At the HSE06 level, PbGe<sub>2</sub>Si<sub>5</sub> (No. 25) shows an onset of strong absorption (10 per μm) of 2.127 eV, a reflectance at 589 nm of 40.80 %, a refractive index at 589 nm of 4.492, an extinction coefficient at 589 nm of 0.439, a refractive index at 193 nm of 1.096 and an extinction coefficient at 193 nm of 2.914.